BaBr2O4 [#12] by hybrid DFT (HSE06) -> calculated E_g^dir 3.61 eV